Simulation summary

* CrCu₈ intermetallic [I4/mmm, no. 139], (110) surface, film thickness 10.8 Å: HISS E_vac − E_F 4.3 eV